Calculated properties

amorphous phase of In-Ga-Zn-O with 2:3:1 cation stoichiometry, O atom (bonded to 2 In and 2 Zn; 3.98 Å from the defect) at an O vacancy holding one H (charge -1; as H on metal; the missing O was bonded to 1 In, 2 Ga and 1 Zn; nearest metals In at 1.6 Å, Ga at 2.0 Å, Ga at 2.1 Å, Zn at 2.7 Å and Ga at 3.5 Å) by r²SCAN (remark: not checked against measurements; a learned potential made the glass; it may ionize in a larger cell; metals trap two of the electrons, and in HSE06 such forms are almost never as stable as charge +1; without the cell's charged background, about 0.2 eV higher per unit of positive charge; with the core hole its sign may differ) -> initial-state O 1s core-level binding energy shift relative to the O average in the defect-free film 0.03 eV, initial-state ΔBE(O 1s) vs. the same atom without the defect 0.10 eV
InGaZnO4 (R3m) with Pb on 11.1% of the In sites (1.4×10²¹ cm⁻³), crystal with Ga and Zn in separate layers, periodic array of neutral dopants, at the undoped r2SCAN lattice, no spin-orbit coupling by HSE06 on r²SCAN geometries (remark: not checked against measurements) -> mean energy of the minority-spin Pb s level in the conduction band (above the valence band edge) 3.15 eV, bottom of the minority-spin Pb s level in the conduction band (above the valence band edge) 3.01 eV, top of the minority-spin Pb s level in the conduction band (above the valence band edge) 3.29 eV, filling of the minority-spin Pb s level in the conduction band 0.0 %, share on Pb of the minority-spin Pb s level in the conduction band 34 %
rutile stannic oxide (P42/mnm), (F_O–In_Sn) defect complex, charge +1, spin 1/2, about Cs symmetry, nucleus: Sn with 5 O at 2.00 to 2.06 Å and 1 F at 2.17 Å, 3.91 Å from the atom with the most spin by DD-PBE0 on HSE06 geometries (remark: the isotropic part lacks core polarization) -> isotropic ¹¹⁹Sn hyperfine coupling constant A_iso 10.8 MHz, axial component b of the tin-119 hyperfine tensor (A∥ = A_iso + 2b) -0.33 MHz
(111)-oriented CdF2 surface, reaction Cd(acac)* + F* + Hacac(g) → Cd(acac)2* + HF(g) at a top Cd atom (originally bonded to 7 F), A = 1.50 nm² per surface cell by r²SCAN+rVV10 (remark: not checked against measurements) -> ΔE_uptake of the ligand 0.10 eV
zinc(II) oxide (ZnO) (P63mc), WZ, isotropic in-plane tensile strain in (10-10), out-of-plane σzz = 0 by r²SCAN (remark: past the first instability in r2SCAN) -> normal stress σ along the in-plane [-12-10] direction at the highest point of the stress-strain curve (σ > 0 in tension) 18.6 GPa, in-plane normal stress perpendicular to [-12-10] at maximum stress (tension positive) 26.1 GPa, shortest interatomic distance d(Zn–O) at the highest stress for pairs that were neighbours before straining 2 Å, length of the longest original Zn–O bond at the stress maximum 2.22 Å
transition-state structure for O diffusing into the Pt(111) slab, adsorbed O at 10.6 nm⁻² (5/cell), least-bound atom only, rest left on the surface, connecting its best site in the top 2.15 Å with its best site 2.15–4.3 Å into the slab by rev-vdW-DF2 (remark: the layer reconstructs the surface, and other reconstructions may be lower; the saddle leads to a state with a displaced host atom) -> lower transverse-mode frequency of oxygen in the rigid-lattice approximation 345 cm^-1, higher frequency of the two O modes orthogonal to the reaction coordinate in a rigid host 478 cm^-1
SiC (P63mc), N on Si's site at the Si core of the basal 90° Shockley partial, 4H polytype, Burgers vector 1/3⟨1-100⟩, line along ⟨11-20⟩, glide plane (0001), core structure: glide set, with the double-period reconstruction, one defect per 12.3 Å of line by HSE06 on r²SCAN geometries (remark: not checked against measurements) -> stable q (core site, EF − EV = Eg/2) 0.00 e, ground-state charge of the defect in bulk material away from the dislocation, EF at the middle of the band gap 1 e, +1/0 charge-state transition energy at the dislocation core, referenced to the bulk valence band edge 1.20 eV, 0/-1 charge-state transition energy at the dislocation core, referenced to the bulk valence band edge 1.88 eV, bulk defect level (+1/0) above Ev 1.83 eV, bulk defect level (0/-1) above Ev 2.13 eV
amorphous In-Ga-Zn oxide (In:Ga:Zn = 3:2:1), O atom (bonded to 2 In and 1 Ga at 1.86 to 2.13 Å), defect-free, quenched sample 7 by HSE06 on r²SCAN geometries (remark: such values missed their lab check; a learned potential made the glass) -> ¹⁷O C_Q 5.83 MHz
non-crystalline In-Ga oxide of metal composition In:Ga = 3:1, O atom (bonded to 4 In; 2.73 Å from the defect) at an O vacancy (charge 0; the missing O was bonded to 3 In and 1 Ga; nearest metals In at 1.8 Å, In at 2.0 Å, Ga at 2.1 Å, In at 2.7 Å and Ga at 3.7 Å) by r²SCAN (remark: such values missed their lab check; a learned potential made the glass; it may ionize in a larger cell) -> ¹⁷O C_Q 6.87 MHz, quadrupole asymmetry parameter η 0.42
(010)-oriented β-Ga2O3 with a hydroxylated surface (terminal OH: 5.8 × 10¹⁴ cm⁻², bridging OH: 5.8 × 10¹⁴ cm⁻²), O atom (bonded to O and Ga of the surface; accepting an H bond from O) of reacted atomic O (turned into HO2 (with OH from the slab, on Ga)), surface coverage 0.73 nm⁻² by PBEsol ΔSCF on r²SCAN+rVV10 geometries (remark: its lab check passed, but had no case like this; other products may be lower; less sure, as electrons probably drifted into a level that the hole pulls down) -> O 1s BE (vs. E_vac of the adsorbate-free surface, one-point calibration to experiment) 537.44 eV, O 1s BE shift from the substrate signal 1.67 eV
OH-covered monoclinic HfO2(-111) (2.3 terminal OH nm⁻², 2.3 bridging OH nm⁻²), band of the antisymmetric Hf-O stretch of O bonded to three Hf and Si (mixed with the skeletal bend at Si bonded to three Cl and two O; one mode per cell) at the reacting site after the step O-H* + SiCl4 → O-SiCl3* + HCl, A_cell = 1.3 nm² by GGA-PBEsol (remark: such values missed their lab check in r2SCAN+rVV10; the product may have lower forms; less sure, as it couples to atoms that were held) -> harmonic frequency 516 cm^-1
(Ca, Ti) co-doped layered hexagonal Al0.67Sc0.33N with 2.08% Ca and 2.08% Ti on the cation sites, layers held flat, zero pressure, one Al30Sc16TiCaN48 SQS by r²SCAN (remark: not checked against measurements) -> a 3.454 Å, c-axis length 4.299 Å
non-crystalline In-Ga oxide of metal composition In:Ga = 2:1, Ga atom (bonded to 4 O; 2.90 Å from the defect) at interstitial H (charge -1; as a hydroxyl; nearest metals In at 2.6 Å, In at 2.6 Å, Ga at 2.8 Å, Ga at 2.9 Å and In at 2.9 Å) by r²SCAN (remark: such values missed their lab check; a learned potential made the glass; it may ionize in a larger cell; metals trap two of the electrons, and in HSE06 such forms are almost never as stable as charge +1; includes a lasting rearrangement of the glass) -> nuclear quadrupole coupling constant C_Q of ⁷¹Ga 26.0 MHz, quadrupole asymmetry parameter η 0.22
reaction SiHCl3* → SiHCl2* + Cl* on Ru/Si-terminated CsCl-type RuSi(110) with 2.1 trimethylenemethane (tmm) per nm² preadsorbed, 0.97 nm² cell, tmm: trimethylenemethane by harmonic transition-state theory on rev-vdW-DF2 (remark: this method missed its lab check on clean surfaces' barriers) -> log10 of the reverse rate constant in s⁻¹ at 300 °C, per site at unit coverages -3.9, log₁₀ of the reaction probability per gas-surface collision at 300 °C, without blocking by the layer -5.5
intermetallic ScAl (Pm-3m), Ca_Sc defect by optB86b-vdW on r²SCAN geometries (remark: not checked against measurements) -> Ca impurity formation energy, referenced to bulk Ca and bulk Sc 0.73 eV
N at the O site near the GaN(0001) interface with Al2SiO5 on top, 0.8 Å into the amorphous Al2SiO5 from interface 1, the Ga face, (0001), of GaN against Al2SiO5, at a site bonded to 2 Al + 1 Ga, Fermi level at the VBM of GaN, against N2 molecules and O2 molecules by HISS (remark: one site in one model; not checked against measurements) -> E_form(q = 0) 5.05 eV, E_form(q = -1) 7.70 eV
the gas-phase ligand exchange Pt(acac)2 + AlI3 → Pt(acac)I + Al(acac)I2, acac: acetylacetonate by ωB97M-V//ωB97X-D3(BJ) (remark: not checked against measurements) -> ΔrH(298 K) -68.9 kJ/mol, ΔGr at 1 bar and 100 °C -85.0 kJ/mol, ΔGr at 1 bar and 200 °C -89.3 kJ/mol, ΔGr at 1 bar and 300 °C -93.6 kJ/mol, ΔGr at 1 bar and 400 °C -97.9 kJ/mol
the reaction NH3* → NH2* + H* on Rh(111) precovered with 9.9 CO per nm², 1.01 nm² cell by harmonic transition-state theory on r²SCAN+rVV10//rev-vdW-DF2 (remark: the same calculation in rev-vdW-DF2 missed its lab check on clean surfaces' barriers; the slab's lower magnetic state isn't used) -> lg(k_fwd/s⁻¹) at 200 °C -6.2, lg(k_fwd/s⁻¹) at 300 °C -2.7, lg(k_fwd/s⁻¹) at 400 °C -0.3, log10 of the reverse rate constant in s⁻¹ at 300 °C, per site at unit coverages 5.2, log₁₀ of the reaction probability per gas-surface collision at 300 °C, without blocking by the layer -4.7
second transition state in the aqueous cleavage of the Si-O bond of Si(CH3)(OH)2-OSiH3 (a cluster model of a low-k organosilicate) by F⁻, 2 further explicit waters, etchant at 1 mol/L, associative path; at this point: Si-O breaks by ωB97M-V/SMD//B3LYP-D4 -> WBI of the Si–O bond to the leaving group 0.22, central Si atomic charge (IAO) 1.84 e, leaving-oxygen IAO charge -1.03 e
vapor-phase oxidative addition (OA) step Ni(CO)3 + N2H4 → Ni(NH2)2(CO)3 by PW6B95-D3(BJ) on a saddle from the learned potential OrbMol-v2 (remark: not checked against measurements; DFT didn't confirm this saddle) -> transition-state electronic energy relative to the separated reactants, triplet path 240.9 kJ/mol
interfacial Pt in the Cu(111)/two-layer graphene coincidence supercell, solute on the most compressed Cu site, 0.66 nm² per solute atom, 12:13 surface-cell match, 16.1° rotation, graphene strain -1.5% and -1.5% by r²SCAN+rVV10 (remark: not checked against measurements; an idealized interface, with no sites tried inside the graphene) -> ΔE_seg (bulk Cu substitutional reference, negative = exothermic segregation) 0.11 eV
bare anatase TiO2(101), surface Ti atom (bonded to 5 O, and to O of the adsorbate; 0.7 Å below the adsorbate-free surface's top heavy atom; one of 3 alike) beside the adsorbed product of the step Ti(OiPr)4 → Ti(OiPr)3* + OiPr*, coverage 0.86 per nm² by r²SCAN ΔSCF on r²SCAN+rVV10 geometries (remark: its lab check passed, but had no case like this; its calibration, in a metal, may not carry over; the product may have lower forms; less sure for a transition metal in a compound) -> Ti 2p3/2 BE (vs. E_vac of the adsorbate-free surface, one-point calibration to experiment) 463.33 eV
Si3Ge (P-4m2) with B on 0.521% of the Si sites (1.9×10²⁰ cm⁻³), ordered alloy, periodic array of neutral dopants, site beside 4 Si, at the undoped r2SCAN lattice, site symmetry -42m, no spin-orbit coupling by r²SCAN (remark: not checked against measurements; another form is close in energy, and other methods may prefer it) -> conduction valley energy at k = 0.33·Z (from Γ) relative to the CBM in the undoped host 0.189 eV, Δ energy of the conduction valley 0.33 of the way from Γ to Z above the CBM, doped vs. undoped 0.008 eV
diffusion of the pair of substitutional P and a vacancy on Cu sites along the (112)[1-10] symmetric tilt grain boundary in θ-CuAl2 by RPBE (remark: not checked against measurements; the defect's lowest form includes an antisite, and might come apart; a path might leave an antisite behind; a lower path may exist) -> migration energy along [1-10] 1.46 eV, migration energy along [11-1] 1.46 eV, minimum migration barrier over directions, relative to the bulk value 0.52 eV, migration barrier in the easiest direction minus the bulk's, plus the segregation energy 0.03 eV
diffusion of the O interstitial or interstitialcy along the (11-22) twin boundary in WC-type TaN by RPBE (remark: not checked against measurements) -> migration energy along [1-100] 2.32 eV, migration energy along [11-2-3] 0.48 eV, minimum migration barrier over directions, relative to the bulk value -3.29 eV, migration barrier in the easiest direction minus the bulk's, plus the segregation energy -6.92 eV
non-crystalline In-Zn oxide of metal composition In:Zn = 5:1, O atom (bonded to 2 In and 2 Zn; 3.88 Å from the defect) at interstitial H (charge -1; as a hydroxyl; nearest metals Zn at 2.5 Å, In at 2.6 Å, In at 2.6 Å, In at 2.7 Å and In at 3.1 Å) by r²SCAN (remark: not checked against measurements; a learned potential made the glass; it may ionize in a larger cell; metals trap two of the electrons, and in HSE06 such forms are almost never as stable as charge +1; includes a lasting rearrangement of the glass; without the cell's charged background, about 0.2 eV higher per unit of positive charge; with the core hole its sign may differ) -> initial-state O 1s core-level binding energy shift relative to the O average in the defect-free film -0.30 eV, initial-state ΔBE(O 1s) vs. the same atom without the defect -0.09 eV
step CoCl2* + Si* → CoCl* + SiCl* on Si-terminated CoSi2(111) at a pre-existing Si coverage of 16.1 per nm², lateral cell area: 1.12 nm² by optB88-vdW//rev-vdW-DF2 (remark: the same calculation in rev-vdW-DF2 missed its lab check on clean surfaces' barriers; the barrier may be too low, as DFT didn't follow the whole path; DFT didn't follow the whole path) -> reverse activation energy relative to the separately adsorbed products 0.30 eV
α-cristobalite SiO2(101) slab bearing 4.9 single silanols (≡Si-OH) per square nanometer of surface, band of the rock of CH3 bonded to O (6 modes per cell) at the reacting site after the step Hf-O-H* + Ti(OMe)4 → Hf-O-Ti(OMe)3* + MeOH (earlier: HfCl4 binds at O-H and loses Cl as HCl, then H2O replaces the grafted group's Cl with OH, releasing HCl (three times)), A_cell = 1.6 nm² by GGA-PBEsol (remark: such values missed their lab check in r2SCAN+rVV10; the product may have lower forms) -> ω_harm (intensity-weighted mean) 1117 cm^-1
cubic BAs (F-43m), As on B's site next to interstitial H, charge 0, C3v symmetry, local vibrational mode: the highest of 2, mainly a stretch of As-H by r²SCAN -> harmonic vibrational frequency 1863 cm^-1, vibrational wavenumber in the harmonic approximation using a cell with 64 sites and a single k point 1835 cm^-1, harmonic LVM frequency ω after D-for-H substitution at the defect 1323 cm^-1
chlorinated α-Al2O3(0001) surface with 5.1 nm⁻² terminal Cl and 5.1 nm⁻² bridging OH, C atom (in C9H21O3Ti; bonded to 3 H and C; one of 6 alike) of the adsorbed product of the step O-H* + Ti(OiPr)4 → O-Ti(OiPr)3* + iPrOH, surface coverage 0.73 nm⁻² by r²SCAN ΔSCF on r²SCAN+rVV10 geometries (remark: not checked against measurements; the product may have lower forms) -> core-level C 1s binding-energy shift (relative to C bonded to 3 H and C in gaseous Ti(OiPr)4) 1.07 eV, initial-state part of the C 1s shift (relative to C bonded to 3 H and C in gaseous Ti(OiPr)4) 1.91 eV, final-state (screening) part of the C 1s shift (relative to C bonded to 3 H and C in gaseous Ti(OiPr)4) -0.84 eV
zinc blende gallium(III) arsenide (F-43m), (Te_As–Va_As) defect complex, most stable configuration on the diffusion path by r²SCAN (remark: a rival form or path lies close; this method missed its lab check) -> min eig(Pij), elastic dipole tensor, q = -2, EF − E_VBM = 0 (positive for expansion) -7.3 eV, middle of the three eigenvalues of the elastic dipole P, charge state q = -2, Fermi level pinned at the VBM, P > 0 for expansion 3.4 eV, P_max(q = -2, EF = E_VBM), largest eigenvalue of the elastic dipole tensor (positive = expansion) 4.8 eV
SO4²⁻ binding to [Mn(H2O)6]³⁺ in water to give [Mn(SO4)(H2O)5]⁺ with release of H2O, ligand, in any protonation state: sulfate by PBE0-D3(BJ)/SMD//B3LYP-D4 with no outer waters (remark: the same calculation in ωB97M-V/SMD missed its lab check; the method's mean absolute error on like measurements is 10.0 log units) -> base-10 logarithm of the binding constant K at 25 °C 24.3